With RPBE//rev-vdW-DF2, we obtain for molybdenum dioxydibromide in Cc, #9 (remark: not checked against measurements; has imaginary modes) a ΔH_f(298 K), harmonic, vs. Mo(s), O₂(g, 1 bar) and Br₂(g, 1 bar) of -1.218 eV/atom.
Calculations on the reaction O-H* + HfI4 → O-HfI3* + HI on methyl-terminated amorphous SiO₂ with residual OH (2.8 Si-CH₃ and 1.4 OH per nm²), a model of SiOCH (supercell area of 1.45 nm²) with r²SCAN+rVV10 (remark: not checked against measurements; one patch of a glass that a learned potential made; the slab may have a lower form) yield a ΔE_rxn (separated reactants → adsorbed products) of -0.76 eV, an overall reaction energy, separated reactants to separated products of -0.38 eV, a reaction energy between isolated reactants and isolated products, surface annealed of -0.56 eV and an E_des of the gaseous product of 0.38 eV.
With rev-vdW-DF2 with HSE06 band edges, we obtain for F on Te's site in ZnTe in F-43m (with the pure elements as reservoirs) (remark: not checked against measurements) an energy of defect formation with the Fermi level at the gap centre of -1.15 eV and a preferred defect charge q with the electron chemical potential at mid-gap of -1 e.
With optB88-vdW//rev-vdW-DF2, we obtain for the (10-12) surface of TaSi2 in P6422 (outer planes as cut: Si2/Si/TaSi/Ta at depths of 0.0/0.5/0.9/1.3 Å) (remark: not checked against measurements) a γ_surf (at mid-range chemical potentials) of 1.89 J m⁻².
Calculations on the reaction Si(nPr)Cl3 → SiC3H7Cl* + Cl* + Cl* (in which further bonds part too; Si(nPr)Cl3 = trichloro(propyl)silane) on clean W(110) surface (cell footprint 1.13 nm², gas pressure set to 10 Pa) with transition-state theory on r²SCAN+rVV10 (remark: this method missed its lab check on sticking probabilities; a lower path may exist) yield a log10 of the prefactor of the reaction from the adsorbed state in s⁻¹ at 250 °C of 12.6 and a log k (base 10, k in s⁻¹) for the surface reaction from the adsorbed state at 250 °C of 9.0.
Calculations on a vacancy of Ge in zinc-blende SiGe in F-43m (an ordered alloy, charge -3, spin 1/2, about C2v symmetry, nucleus: Ge with 4 Si at 2.40 to 2.43 Å, 6.51 Å from the atom with the most spin, mean of 2 alike) with hybrid DFT (HSE06) (remark: a lower, rearranged state exists; the state is in doubt; the isotropic part lacks core polarization) yield an a_iso(⁷³Ge) of -4.96 MHz and a b(⁷³Ge) (hyperfine tensor with A∥ = a + 2b) of -0.94 MHz.
Calculations on the reaction HfCp(NH)* → HfCpN* + H* on Hf/N-terminated HfN(100) with optB88-vdW//rev-vdW-DF2 (remark: this method puts whole depositions too far uphill; the program warned about an electronic state) yield a surface reaction energy ΔE, each adsorbate in its own cell of 0.40 eV.
With B2GP-PLYP-D3(BJ)//ωB97X-D3(BJ), we obtain for the gas-phase dissociative ionization e⁻ + CF3C≡CH → CF2CCH + F⁺ + 2 e⁻ (parent molecule: 3,3,3-trifluoropropyne) (remark: this method's mean absolute error is over its lab check's limit) a thermodynamic energy threshold E_thr at 0 K of 22.30 eV.